Computed values

TASK run on Ca3RhGa3Ge2 in P-62m, hexagonal finished: electronic density of states near the Fermi level (within about 0.4 eV) = 0.415 states/eV per atom
r²SCAN run on Cu3AsSSe3 in Cm, monoclinic, arsenic-site bismuth, on 1 of 4 sublattice sites finished: electronic density of states near the Fermi level (within about 0.4 eV) = 0.402 states/eV per atom
HSE run on MgPt2Ga in I4/mmm, tetragonal, magnesium-site lithium, on 1 of 8 sublattice sites finished: electronic density of states near the Fermi level (within about 0.4 eV) = 0.181 states/eV per atom
r²SCAN run on Rh2CoAl4 in P4/mmm, tetragonal, neutral cobalt-on-rhodium antisite (site 2 of 2), 28-atom simulation cell finished: electronic density of states near the Fermi level (within about 0.4 eV) = 0.443 states/eV per atom
GGA-PBEsol run on GeSbTe3, 2D sheet finished: electronic density of states near the Fermi level (within about 0.4 eV) = 0.465 states/eV per atom
rVV10 run on SrCaRu4Ga10 in C2/m, monoclinic finished: electronic density of states near the Fermi level (within about 0.4 eV) = 0.505 states/eV per atom
AM05 run on Y10In3Te3 in P-62m, hexagonal, neutral indium-on-tellurium antisite, 32-atom simulation cell finished: electronic density of states near the Fermi level (within about 0.4 eV) = 0.885 states/eV per atom
vdW-DF3-opt2 run on Sr2IrAuIn4 in Amm2, orthorhombic, neutral missing iridium atom, 32-atom simulation cell finished: electronic density of states near the Fermi level (within about 0.4 eV) = 0.481 states/eV per atom
vdW-DF-C09 run on Li5AgCu in Imm2, orthorhombic finished: electronic density of states near the Fermi level (within about 0.4 eV) = 0.354 states/eV per atom
r²SCAN run on InGa2Sb3 in C2221, orthorhombic finished: electronic density of states near the Fermi level (within about 0.4 eV) = 0.409 states/eV per atom
GGA-PBEsol run on γ-TiAl, titanium-site copper, on 1 of 16 sublattice sites finished: electronic density of states near the Fermi level (within about 0.4 eV) = 0.852 states/eV per atom
r²SCAN run on Y4BiTe3 in Cmmm, orthorhombic, neutral tellurium-on-bismuth antisite, 32-atom simulation cell finished: electronic density of states near the Fermi level (within about 0.4 eV) = 0.535 states/eV per atom